Computed values

GePt<sub>3</sub> (C2/m, No. 12), (1 1 -1) surface plane, outermost layer Pt, subsurface PtGe by DFT (r2SCAN) => surface energy 1.44 J/m²